crystal	symmetry	system	theory	remark	result
Mo(110) (clean surface)	-	reaction C4H9S* + H2O → BuSH + OH* at a full inhibitor layer of butanethiol (bound by BuSH → C4H9S* + ½ H2; 5.9 per nm²), A = 1.54 nm² per cell	rev-vdW-DF2//r²SCAN+rVV10	r2SCAN+rVV10 missed its lab check on layers' densities and losses; a higher saddle may lie on the way	transition-state energy (relative to the separated reactants) 0.53 eV; largest barrier from a minimum on the path itself 0.35 eV
Cu4Al	P213, cubic	r2SCAN lattice parameters and atomic positions	HSE06	-	ballistic conductance per area (across the (001) plane) 0.419 ×10¹⁵ S/m²; ballistic conductance per area (across the (110) plane) 0.417 ×10¹⁵ S/m²; ballistic conductance per area (across the (111) plane) 0.427 ×10¹⁵ S/m²
gas-phase dissociative ionization e⁻ + NHMe → CH2=NH⁺ + H + 2 e⁻	-	parent molecule: methylaminyl radical	CCSD(T)//ωB97X-D3(BJ)	not checked against measurements	thermochemical threshold energy at 0 K 11.18 eV
monoclinic HfO2	-	gold replacing hafnium (Au_Hf), charge 0, spin 1/2, about C1 symmetry, nucleus: Au with 4 O at 1.94 to 2.01 Å, part of the defect, 3.01 Å from the atom with the most spin	DD-PBE0 on HSE06 geometries	this charge is never the stable one	net spin on the atom (in its Voronoi cell) 0.011 electrons
Ti substituting for Al at the Σ3 (112)[1-10] symmetric tilt grain boundary in L12 Al3Sc	-	one solute atom per 1.64 nm²	r²SCAN	not checked against measurements; the host has moments that may be an artifact; the cut leaves faces that lie above the crystal's plain ones	Rice-Wang change in the work of separation per solute atom (negative if embrittling) (solute left where the cleavage finds it) 1.02 eV; change in the work of separation per area (solute left where the cleavage finds it) 0.10 J/m²; free-surface segregation energy from a substitutional site in bulk Al3Sc (negative if bound) (solute left where the cleavage finds it) -0.23 eV
the gas-phase reaction HCl + Si(OH)(OSiH3)3 → H2O + SiCl(OSiH3)3	-	second reactant: a molecular model of a lone silanol; surface modeled: silica	CCSD(T)//ωB97X-D3(BJ)	not checked against measurements	reaction enthalpy at 298 K 16.0 kJ/mol
gas-phase formation of MoClF5 and BCl2F from MoF6 and BCl3 via ligand exchange	-	-	CCSD(T)//ωB97X-D3(BJ)	not checked against measurements; its basis overbinds saddles with such heavy atoms, so the barrier is probably too low	transition-state enthalpy at 298 K (relative to the separated reactants, singlet path, step 2 of 2) 39.0 kJ/mol
cyclo[CH2CH2CH2CH2CH]* → cyclo[CH2CH2CH2CHCH]* + H* on CsCl-type RuSi(110) with mixed Ru/Si termination	-	-	RPBE//rev-vdW-DF2	not checked against measurements	reaction energy (each species adsorbed separately) 0.09 eV
nitrogen vacancy near the Al2O3/GaN(0001) interface	-	1.5 Å into GaN from interface 1, Ga-face GaN (0001) / Al2O3, 4-fold Ga coordination	HSE06	one site in one model; one charge is only metastable; the defect moves or rebonds away from this site; includes a wider rearrangement of the stack; this method missed its lab check; includes rebonding	mass-weighted displacement ΔQ between the charge states (+1/-1) 18.0 amu^½ Å
β-Ga2O3	C2/m, monoclinic	carbon interstitial defect (C_i), charge +3, spin 1/2, about Cs symmetry, nucleus: Ga with 6 O at 1.87 to 2.16 Å, 2.56 Å from the atom with the most spin	HSE06	this charge is never the stable one; the isotropic part lacks core polarization	isotropic ⁶⁹Ga hyperfine coupling a 122 MHz; axial ⁶⁹Ga hyperfine coupling b (A∥ = a + 2b) 2.64 MHz
gas-phase reaction BH2(iPr) → BH + C3H8	-	-	CCSD(T)//PBE0-D3(BJ)	not checked against measurements	reaction enthalpy at 298 K 329.3 kJ/mol
surface reaction HI* + O* → OH* + I* on the Al/Ir-terminated IrAl(110) surface	-	-	rev-vdW-DF2	not checked against measurements	reaction energy (each species adsorbed separately) -1.40 eV
amorphous indium-zinc oxide (2:1 In:Zn)	-	In atom (bonded to 6 O; 2.87 Å from the defect) at an O vacancy holding one H (charge -1; as H on metal; the missing O was bonded to 3 In; nearest metals In at 1.5 Å, In at 2.1 Å, In at 2.4 Å, Zn at 2.4 Å and In at 3.6 Å)	HSE06 on r²SCAN geometries	such values missed their lab check, which had only other elements; a learned potential made the glass; it may ionize in a larger cell; metals trap two of the electrons, and in HSE06 such forms are almost never as stable as charge +1; includes a lasting rearrangement of the glass	quadrupole coupling C_Q of ¹¹⁵In -158 MHz
α-Al2O3	R-3c, rhombohedral	magnesium replacing aluminum (Mg_Al)	r²SCAN with HSE06 band edges	a further charge may be stable; this method missed its lab check	highest stable charge 0.00 e; lowest stable charge -1 e
reaction MoO2(g) + e⁻ → MoO⁺(g) + O⁻(g) + e⁻	-	-	CCSD(T)//ωB97X-D3(BJ)	not checked against measurements; some of this molecule's thresholds have a large triples correction; a ground state's spin is unsure	thermochemical threshold energy at 0 K 12.49 eV
LuNi2Al3	P6/mmm	r2SCAN structure	HSE06 + Boltzmann transport with a constant mean free path	the same calculation in r2SCAN missed its lab check; the mean Hall coefficient's sign depends on the scattering that is assumed	ordinary weak-field Hall coefficient at 295 K (negative if electron-like) (field along a) 1.20 ×10⁻¹⁰ m³/C; ordinary weak-field Hall coefficient at 295 K (negative if electron-like) (field along c) -11.8 ×10⁻¹⁰ m³/C; ordinary weak-field Hall coefficient at 295 K (negative if electron-like) (averaged over directions) -3.13 ×10⁻¹⁰ m³/C
W cluster with 4 atoms on Al(111)	-	most stable isomer lying flat on the surface	r²SCAN+rVV10	-	shortest W-W distance within the cluster 2.40 Å; shortest distance to a surface Al atom 2.54 Å; net Hirshfeld spin moment on the cluster 1.5 μB; adhesion energy against the free cluster frozen in this shape (positive if bound) 10.12 eV
aqueous [MoCl3(OH)(H2O)2]⁻ ion	-	octahedral quartet, three unpaired electrons	B3LYP-D4/C-PCM with no outer waters	-	highest harmonic wavenumber 3807 cm-1
alpha-quartz SiO2	P3221	Al on Si's site next to C on Si's site, charge 0, spin 1/2, about C1 symmetry, nucleus: C with 3 O at 1.24 to 1.30 Å, part of the defect, 2.52 Å from the atom with the most spin	PBEsol on HSE06 geometries	-	isotropic ¹³C hyperfine coupling a -0.18 MHz; axial ¹³C hyperfine coupling b (A∥ = a + 2b) 0.87 MHz; net spin on the atom (in its Voronoi cell) -0.001 electrons
amorphous In-Ga-Zn oxide (In:Ga:Zn = 4:1:1)	-	In atom (neighbours O at 2.07, 2.07, 2.13, 2.16 and 2.42 Å; nearest metal In at 3.31 Å; 2.84 Å from the defect) at interstitial H (charge +1; as a hydroxyl; nearest metals In at 2.7 Å, In at 2.7 Å, In at 2.8 Å, In at 3.0 Å and In at 3.1 Å)	LAK ΔSCF on r²SCAN geometries	not checked against measurements; a learned potential made the glass; the structure isn't a minimum in HSE06; includes a lasting rearrangement of the glass; without the cell's charged background, about 0.2 eV higher per unit of positive charge	core-level In 3d binding-energy shift (relative to its element's mean in the defect-free film) 0.32 eV
aqueous conversion of [Co(C2H4NO2)(H2O)4]⁺ (octahedral, quartet, ligand bound by 1 O on N and 1 carbonyl O, protonated at amide N) to [Co(C2H4NO2)(H2O)5]⁺ (octahedral, quartet, ligand bound by 1 O on N, protonated at amide N)	-	balanced by liquid water; ligand, in any protonation state: acetohydroxamate	LC-ωPBE-D3(BJ)/SMD//B3LYP-D4 with no outer waters	not checked against measurements	standard Gibbs energy change at 25 °C 29.4 kJ/mol
a-SiC:H with 42 at.% H (modeled as Si40C44H60)	-	one NO molecule, at the bottleneck of one simulation cell, centered 1.58 Å from the nearest atom of the unperturbed glass, shortest guest–host contact N···H 1.41 Å	rev-vdW-DF2 on r²SCAN+rVV10 geometries	not checked against measurements; the glass is a bond-switching model; the search can miss sites where the gas takes an electron or reacts; for the intact gas, which may also react with the glass; what the saddle joins is unconfirmed; the gas is partly an ion, which semilocal DFT favours; the top is approximate, as no saddle converged	barrier to permeation (highest point of the easiest path through the glass, relative to the free gas) 0.58 eV; barrier to diffusion (highest point of the easiest path through the glass, relative to the lowest site) 0.87 eV
OH-covered 4H-SiC (0001) face (one OH per topmost silicon atom)	-	C atom (in C3H9Si; bonded to 3 H and Si; one of 3 alike) of the adsorbed product of the step O-H* + SiMe3(NMe2) → O-SiMe3* + HNMe2, 1.02 nm⁻² coverage	HSE06 ΔSCF on r²SCAN+rVV10 geometries	not checked against measurements; an idealized termination; the product may have lower forms	core-level C 1s binding-energy shift (relative to C bonded to 3 H and Si in gaseous SiMe3(NMe2)) -0.76 eV
Si(100)-(2×1), with one Br on each dimer atom	-	one impact of a neutral 25 eV Ar atom, incident along the normal, aimed at a point 0.1 Å from the highest Si atom, on a line that passes 0.77 Å from Br 2.1 Å above the top and 0.10 Å from Si at the top, slab at 0 K, at the moment of the greatest force on the projectile	RPBE on r²SCAN geometries	not checked against measurements; one trajectory, not a mean	potential energy (relative to the slab at rest and the projectile far away) 14.67 eV